{"compound": "Magnéli phase V5O9", "space_group": "P-1", "system": "+1.6% biaxial strain in the (001) plane", "method": "PBEsol", "density of states within about 0.4 eV of the Fermi energy [states/eV per atom]": 0.559, "spin polarization P close to the Fermi level [%]": 81.28, "highest spin moment of any atom [μB]": 1.210, "energy relative to the unstrained structure [meV per atom]": 5.485, "avg. in-plane stress (+ = tension) [GPa]": 5.708}